Calculated properties

Within DFT-HSE06, σ-AlTa2 (P42/mnm) (+3.6% biaxial strain in the (110) plane) is found to have a density of states N(E) averaged over approximately E_F ± 0.4 eV of 0.447 states/eV per atom. Within HSE12s, Ga2Mn5Ge (I-4m2) (-1% biaxial strain in the (001) plane) (remark: not the ground state) is found to have a density of states N(E) averaged over approximately E_F ± 0.4 eV of 0.373 states/eV per atom and a maximum local spin moment of 4.187 μ_B. Ga3Co6Fe (P21/m) (+3% uniaxial strain along [100], other dimensions held) was studied in DFT-r2SCAN, where its density of states N(E) averaged over approximately E_F ± 0.4 eV equals 0.503 states/eV per atom, its spin polarization near the Fermi level equals -32.13 %, its maximum local spin moment equals 3.078 μ_B, its strain energy equals 9.604 meV atom⁻¹ and its uniaxial stress σ (positive in tension) equals 8.330 GPa. SnZrSi4CGe5 (R3) was studied in mTASK, where its density of states N(E) averaged over approximately E_F ± 0.4 eV equals 0.380 states/eV per atom. Within r2SCAN-L, Ti4NbMo3Fe4 (P2/m) (at 8 GPa) is found to have a density of states N(E) averaged over approximately E_F ± 0.4 eV of 1.022 states/eV per atom. ordered FeAl1.5Ga0.5 (Fd-3m) was studied in DFT-HSE06, where its density of states N(E) averaged over approximately E_F ± 0.4 eV equals 0.331 states/eV per atom. Pt5Co2Fe (Cmmm) was studied in SOGGA, where its density of states N(E) averaged over approximately E_F ± 0.4 eV equals 1.173 states/eV per atom, its spin polarization near the Fermi level equals -44.72 % and its maximum local spin moment equals 3.054 μ_B. U2RuGa8 (P4/mmm) (+2.4% uniaxial strain along [001]) was studied in DFT-PBEsol (remark: not the ground state), where its density of states N(E) averaged over approximately E_F ± 0.4 eV equals 1.181 states/eV per atom, its spin polarization near the Fermi level equals 36.62 %, its maximum local spin moment equals 1.589 μ_B, its strain energy equals 3.801 meV atom⁻¹ and its uniaxial stress σ (positive in tension) equals 2.953 GPa. pyrochlore Mo2Y2O7 (-0.8% uniaxial strain along [001]) was studied in DFT-PBEsol, where its density of states N(E) averaged over approximately E_F ± 0.4 eV equals 0.304 states/eV per atom, its spin polarization near the Fermi level equals 82.77 %, its maximum local spin moment equals 1.071 μ_B, its strain energy equals 0.614 meV atom⁻¹ and its uniaxial stress σ (positive in tension) equals -1.918 GPa. Hf3VTe8 (R-3m) was studied in rev-vdW-DF2 (remark: doubtful), where its density of states N(E) averaged over approximately E_F ± 0.4 eV equals 0.574 states/eV per atom, its maximum local spin moment equals 0.000 μ_B and its spin polarization near the Fermi level equals 39.48 %. Within optB88-vdW, LaOs4As12 (Im-3) (-0.8% uniaxial strain along [111]) is found to have a density of states N(E) averaged over approximately E_F ± 0.4 eV of 0.586 states/eV per atom. Within DFT-r2SCAN, Al2Ir2Fe2MnTi (Fmm2) (remark: doubtful: the cells may be in different spin or electronic states, so their differences needn't come from the stated change) is found to have a density of states N(E) averaged over approximately E_F ± 0.4 eV of 0.597 states/eV per atom and a spin polarization near the Fermi level of 15.22 %. ordered Hf0.5Zr0.5CuGa (P-6m2) (+1% uniaxial strain along [0001]) was studied in DFT-r2SCAN, where its density of states N(E) averaged over approximately E_F ± 0.4 eV equals 0.623 states/eV per atom, its strain energy equals 0.248 meV atom⁻¹ and its uniaxial stress σ (positive in tension) equals 1.066 GPa. Within DFT-r2SCAN, Ga3Pt5 (Pbam) (-2% uniaxial strain along [001]) is found to have a density of states N(E) averaged over approximately E_F ± 0.4 eV of 0.269 states/eV per atom, a strain energy of 2.424 meV atom⁻¹ and a uniaxial stress σ (positive in tension) of -2.509 GPa. Ni2RhCr (F222) (-1.2% biaxial strain in the (001) plane) was studied in mBEEF, where its density of states N(E) averaged over approximately E_F ± 0.4 eV equals 0.993 states/eV per atom, its spin polarization near the Fermi level equals -16.00 % and its maximum local spin moment equals 2.908 μ_B. Ni4PtCoFe6 (Amm2) was studied in DFT-HSE06, where its density of states N(E) averaged over approximately E_F ± 0.4 eV equals 0.438 states/eV per atom, its spin polarization near the Fermi level equals -49.87 % and its maximum local spin moment equals 3.250 μ_B. GaPd6Zr (Amm2) (+1% biaxial strain in the (001) plane) was studied in DFT-PBEsol, where its density of states N(E) averaged over approximately E_F ± 0.4 eV equals 0.497 states/eV per atom, its strain energy equals 2.853 meV atom⁻¹ and its average in-plane stress (tensile positive) equals 2.989 GPa. Within DFT (LDA), CoCrCaC2 (I-4m2) (spins 120° spiral) is found to have a density of states N(E) averaged over approximately E_F ± 0.4 eV of 0.696 states/eV per atom. Within vdW-DF3-opt2, CuLa4O7 (C2/m) (at 10 GPa) is found to have a density of states N(E) averaged over approximately E_F ± 0.4 eV of 0.059 states/eV per atom. Rh5RuAl6 (Cmmm) was studied in DFT-r2SCAN, where its density of states N(E) averaged over approximately E_F ± 0.4 eV equals 0.162 states/eV per atom, its arithmetic mean of the Voigt and Reuss shear moduli equals 128.6 GPa, its aggregate Young's modulus Y (VRH) equals 322.2 GPa, its Voigt-Reuss-Hill Poisson ratio ν_VRH equals 0.253, its v_L (polycrystal) equals 6.899 km s⁻¹ and its aggregate shear-wave velocity V_S equals 3.968 km s⁻¹. Within SCAN+rVV10, RbFeCl3 (Pm-3m) (-0.75% uniaxial strain along [001]) (remark: doubtful: the average over energy may be far from the value at the Fermi level itself, and can even change the other way) is found to have a density of states N(E) averaged over approximately E_F ± 0.4 eV of 0.561 states/eV per atom. Ni9ScY2 (R-3m) (at 6 GPa) was studied in DFT-PBEsol, where its density of states N(E) averaged over approximately E_F ± 0.4 eV equals 0.964 states/eV per atom, its maximum local spin moment equals 0.005 μ_B and its spin polarization near the Fermi level equals -4.28 %. Within r2SCAN-L, BiCu6SbSe8 (Amm2) (remark: doubtful: the average over energy may be far from the value at the Fermi level itself, and can even change the other way) is found to have a density of states N(E) averaged over approximately E_F ± 0.4 eV of 0.587 states/eV per atom. Within DFT-r2SCAN, ordered Cr2FeAl0.5Ga0.5 (Pmmn) is found to have a density of states N(E) averaged over approximately E_F ± 0.4 eV of 0.727 states/eV per atom.